Within r²SCAN+rVV10, anatase TiO2 with 1 Zr for Ti in 8 formula units ((101) film at +2% biaxial strain, space group P1) (remark: not checked against measurements) is found to have an elastic strain energy relative to the stress-free state of 24.3 meV per formula unit and an average biaxial stress (+ tensile, − compressive) of 5.3 GPa.
a rutile TiO2 supercell (8 formula units) containing 1 interstitial H plus 1 Al substituting for Ti (most stable configuration found, (101)-oriented film pseudomorphic on SnO2, P1 symmetry) was studied in LDA (remark: not checked against measurements; for one orientation of the dopants), where its elastic strain energy relative to the stress-free state equals 140.6 meV per formula unit, its average biaxial stress (+ tensile, − compressive) equals 12.3 GPa, its in-plane film strain due to the basal lattice mismatch (positive if tensile) equals 4.09 % and its strain applied to the film plane via the c lattice parameter (tension positive) equals 9.56 %.
rutile TiO2 (P21/c structure, (101) layer retaining 50% of its full misfit strain on RhO2) was studied in LDA (remark: not checked against measurements), where its elastic strain energy relative to the stress-free state equals 4.4 meV per formula unit, its average biaxial stress (+ tensile, − compressive) equals -3.0 GPa, its in-plane film strain due to the basal lattice mismatch (positive if tensile) equals -1.35 % and its strain applied to the film plane via the c lattice parameter (tension positive) equals 2.43 %.
Within LDA, perovskite BaZrO3 ((111) film at -2% biaxial strain, space group P-1) (remark: not checked against measurements) is found to have an elastic strain energy relative to the stress-free state of 53.5 meV per formula unit and an average biaxial stress (+ tensile, − compressive) of -6.2 GPa.
RP-structured Sr2TiO4 (I4/mmm phase, (001) film, biaxial strain of -1%) was studied in r²SCAN+rVV10 (remark: not checked against measurements), where its elastic strain energy relative to the stress-free state equals 17.5 meV per formula unit and its average biaxial stress (+ tensile, − compressive) equals -3.1 GPa.
Within LDA, the perovskite phase of SrHfO3 (+1% biaxial strain in the (001) film plane, Pnma symmetry) (remark: not checked against measurements) is found to have an elastic strain energy relative to the stress-free state of 13.4 meV per formula unit and an average biaxial stress (+ tensile, − compressive) of 3.3 GPa.
Within LDA, TiO2 in the rutile structure with Sn occupying 1 of the Ti sites in 8 formula units (P-1 phase, (001) film, biaxial strain of +2%) (remark: not checked against measurements) is found to have an elastic strain energy relative to the stress-free state of 27.0 meV per formula unit and an average biaxial stress (+ tensile, − compressive) of 6.5 GPa.
Within PBEsol, the anatase polymorph of TiO2 (C2/m phase, (101) film, biaxial strain of -3%) (remark: not checked against measurements) is found to have an elastic strain energy relative to the stress-free state of 52.3 meV per formula unit and an average biaxial stress (+ tensile, − compressive) of -7.8 GPa.